Computed values

When Rb2CoO3 in Cmcm is calculated with r2SCAN+U, the energy of formation is -1.35 eV/atom. We ran r2SCAN linear response, Monte Carlo on K2Ca3Cu2O10C2 in Cmce, no. 64 and found that its Néel temperature by linear response is 226 K. We ran r2SCAN+U on Mg2NiO2(BO3) in Pbam and found that its largest atomic moment is 1.04 μB, its magnetisation is 0.00 T and its lead of parallel spins over the best other order is -8.2 meV per magnetic atom. We ran r²SCAN on CaCN2 in R-3m, no. 166 and found that its energy of formation is -1.02 eV/atom. In the lab, it shows a formation enthalpy of -84 kcal/mol (298 K). When FeLuF6 in R-3, no. 148 is calculated with r2SCAN+U, the volume is 15.2 Å³/atom. We ran r2SCAN+U+rVV10 on VOCl2 in Imm2, no. 44 and found that its net moment is 0.00 μB/atom. We ran r²SCAN on Mo3CP in Cmcm, no. 63 and found that its density is 8.60 g/cm³, its energy above competing phases is 110 meV/atom, its cohesive energy is 5.83 eV/atom and its states at Fermi level is 0.65 per eV per atom. We ran r²SCAN on Li2TiN2 in P-3m1 and found that its net moment is 0.00 μB/atom. We ran HSEsol on GaMg2LiS4 in I-4, no. 82 and found that its computed least direct gap is 4.09 eV and its density is 2.52 g/cm³. We ran r²SCAN on MoWSr6O12 in R-3, no. 148 and found that its net moment is 0.00 μB/atom. When ScNa2F5 in Cmcm, no. 63 is calculated with r²SCAN, the energy of formation is -3.62 eV/atom. We ran r2SCAN+U on Cr2NiSiO6 in P-1, no. 2 and found that its energy of formation is -2.29 eV/atom. When MnKO2 in C2/m, no. 12 is calculated with GGA-PBEsol, the density is 4.02 g/cm³. We ran GGA-PBE on CuScGe in P-62m, no. 189 (compare: elements) and found that its volume in PBE is 16.41 Å³ per atom and its formation energy in PBE is -0.662 eV per atom. When CrV3SiB4 in Pmmn, no. 59 (non-spin-polarized) is calculated with GGA-PBE, the energy of formation is -0.68 eV/atom. We ran GGA-PBEsol on Ir7Sc4Si6 in Im-3m, no. 229 and found that its density is 11.06 g/cm³ and its states at Fermi level is 0.43 per eV per atom.